At the r2SCAN+rVV10 level, Hf0.5Zr0.5O2 in the tetragonal P42/nmc structure with Gd replacing 6.25% of the cations, charge-balanced by vacancies on 1.56% of the O sites (film constrained in plane to the (001) net of the polar phase, biaxially strained by +1%, own lowest-energy orientation, alloy modeled by one Hf15Zr15Gd2O63 SQS) (remark: the tetragonal cell is distorted, and is tetragonal only on average) shows a mean Born effective charge on Gd atoms of 4.02 e, a mean Born effective charge on Hf atoms of 5.21 e, a mean Born effective charge on Zr atoms of 5.29 e and a mean Born effective charge on O atoms of -2.63 e.